DFT results

NaLiZnTe2 (P3m1), (11-20) surface, 6.6 Å film by HSE06 -> surface energy γ 0.29 J m⁻²
(110)-oriented Ag2Cu3F8 surface (No. 12), 15.3 Å film by r2SCAN -> surface energy γ 0.27 J m⁻²